First-principles data

Crystal; Symmetry; Case; Functional; Frequency of the lowest Γ-point optical mode (negative values denote imaginary frequencies) [1/cm]
VSi2; P6_222, No. 180; on the lattice of HfSi2; r²SCAN; 138.6